InAl₃P₂As₂(112̄0) surface (R3m, #160), 8.0 Å thick layer | rev-vdW-DF2 | electron affinity (EA): 4.13 eV
Rb₂CuAuO₄ (Amm2, #38) | GW (G0W0 from r²SCAN) | calculated band gap: 3.05 eV
Ba₂FeBiO₆(110) surface (Fm3̄m, #225), 8.7 Å thick layer | r2SCAN meta-GGA (remark: not the ground state) | average nearest-neighbor distance: 2.092 angstrom | separation of the film's two opposite outermost atomic planes: 8.222 angstrom | shortest interatomic contact: 1.678 angstrom
HfMoN2 (P-6m2), neutral N-on-Hf antisite, 32-atom cell, from the pure elements | HSE06 hybrid DFT (remark: doubtful: it includes the strain energy of another functional's geometry) | E_f: 10.62 eV